At the r²SCAN + SOC level, Ag5Hg4P8Cl5 in C2/m shows a magnitude of the valence-band spin splitting of 0.00 meV, a valence-band linear Rashba/Dresselhaus spin-splitting coefficient of 0.00 eV Å, an energy separation of the spin-split conduction bands of 0.00 meV and a conduction band spin splitting parameter αc of 0.00 eV Å.
At the r²SCAN+rVV10 level, monoclinic C14H18Cl2N2O2Ti in Cc shows a C 2p orbital occupancy per atom of 2.9, a VBM-referenced center of mass of the occupied C 2p partial DOS of -4.36 eV, an O 2p orbital occupancy per atom of 4.7, a VBM-referenced center of mass of the occupied O 2p partial DOS of -2.78 eV, a Cl 3p orbital occupancy per atom of 5.5 and a VBM-referenced center of mass of the occupied Cl 3p partial DOS of -1.11 eV.